Computed values

formula, space group, case, theory, remark, result
H₂FePO₅, "C2/c, No. 15", "N_{O} (next to 2 H), N doping level: 3.33%", PBEsol+SOC, "not the ground state; doubtful: the moment doesn't fit the electron count, so bands are partly filled on this k-mesh", total spin moment per cell 28.85 μB; max. atomic spin moment ms 4.026 μB; highest atom-resolved orbital moment mL in absolute value 0.021 μB
GaNiTlF₆, "P312, No. 149", "neutral Va_{F}, 27 atoms/cell", BEEF-vdW, -, total spin moment per cell 5 μB; max. atomic spin moment ms 1.691 μB
Bi₂Sr₃Se₆, "R3̄m, No. 166", "Sn_{Bi}, 1 in every 6 substituted", PBEsol, -, total spin moment per cell 0.968 μB; max. atomic spin moment ms 0.244 μB
Zn₄CdMg₃S₈, "Cm, No. 8", "Cu_{Mg} (site 2 of 3), 1 in every 6 substituted", PBEsol, "doubtful: the moment doesn't fit the electron count, so bands are partly filled on this k-mesh", total spin moment per cell 0.874 μB; max. atomic spin moment ms 0.310 μB